First-principles data

r2SCAN+U gives NiN₃O₉ in Ima2, orthorhombic a mean Bader charge (Ni) of 1.50 e, a mean Bader charge (N) of 0.93 e and a mean Bader charge (O) of -0.48 e. HSE06 hybrid DFT gives RuY₂Ge in Amm2, orthorhombic a theoretical band gap of 0.00 eV.